Computed values

According to r²SCAN with HSE06 band edges, the Al_Sn defect in rhombohedral MgSnB₂O₆ (R-3) (remark: further charges may be stable) has a zero-phonon line (ZPL) for electron capture at q = 0 of 4.06 eV, a lattice reorganization energy λ (e⁻ capture, initial q = 0) of 1.35 eV, an average vibrational quantum for electron capture by a centre of charge 0 of 100 meV, a lower bound on the electron–phonon coupling strength (Huang–Rhys S) for electron capture at defect charge 0 of 13.5, a classical CC-diagram barrier to nonradiative electron trapping by a defect of charge 0 of 1.36 eV and a PL peak position for radiative electron capture by the 0 charge state of 2.71 eV.

According to HSE06 hybrid DFT, the Moᵢ defect in alpha-gallium nitride (remark: further charges may be stable) has a zero-phonon line (ZPL) for electron capture at q = +3 of 1.61 eV, a lattice reorganization energy λ (e⁻ capture, initial q = +3) of 0.63 eV, an average vibrational quantum for electron capture by a centre of charge +3 of 66 meV, a lower bound on the electron–phonon coupling strength (Huang–Rhys S) for electron capture at defect charge +3 of 9.6, a classical CC-diagram barrier to nonradiative electron trapping by a defect of charge +3 of 0.38 eV and a PL peak position for radiative electron capture by the +3 charge state of 0.98 eV.

According to r2SCAN meta-GGA, C on O's site next to Ga on Zr's site in monoclinic ZrO2 (P21/c) (remark: the host may rearrange around C_O–Ga_Zr(+5); C_O–Ga_Zr(+5) may not be converged) has a metastable E(5+/4+) - E_VBM of 2.29 eV.

At the r2SCAN meta-GGA level, a random alloy of Ta2.875Ru0.125N5 (Cmcm) shows a site-averaged size of the atomic-sphere spin moment on ruthenium of 1.39 Bohr magnetons.

At the r2SCAN meta-GGA level, the (001) surface of BaIrZnGa2 (P4/mmm) (ending in BaZn over IrGa2) shows a WF of 3.00 eV.

According to r²SCAN+U, a chemically disordered alloy of Gd₀.₆₂₅Ca₀.₃₇₅TiO₃ (Pnma) has an enthalpy of formation of -3.51 eV per atom.

According to r²SCAN with HSE06 band edges, the N_O defect in monoclinic ZrHfCa₂O₆ (P2₁/c) (4e site (0.14, 0.2, 0.44)) (remark: further charges may be stable) has an emission bandwidth at 300 K for electron capture by a center of charge 0 of 0.69 eV.

According to HSE06 hybrid DFT, the Li_Sr defect in trigonal Ga₃Sr₃SbSi₂O₁₄ (P321) (remark: further charges may be stable) has an E(0/1-) - E_VBM of 1.15 eV and an E_CBM - E(0/1-) of 4.36 eV.

At the r²SCAN with HSE06 band edges level, the F_O defect in orthorhombic CoMgBO₄ (Pnma) (8d (0.15, 0.54, 0.28), at the defect's most favourable chemical potentials) shows a formation energy with the Fermi level at midgap of 0.94 eV.

At the HSE06 hybrid DFT level, the Ag_Ga defect in tetragonal GaAgSiSe₄ (I-4) (remark: further charges may be stable) shows an E(1-/2-) - E_VBM of 1.11 eV and an E_CBM - E(1-/2-) of 1.53 eV.

At the r2SCAN meta-GGA level, the (10-11) surface of Ti3NbAl2C2 (P3m1) (ending in half a plane of C over Al, Ti and Ti and, on the other side, ending in half a plane of C over Al, Ti and Nb) shows an average surface formation energy of 2.38 J/m^2 and a tensile surface stress averaged over both faces and all in-plane directions of 1.2 N/m.

At the HSE06 hybrid DFT level, the (110) facet of monoclinic Ga₂Ag₂Se₃S (C2) (outermost layer Se, subsurface Ga and Se, from the bulk band edges) shows an E_vac − E_VBM of 6.18 eV.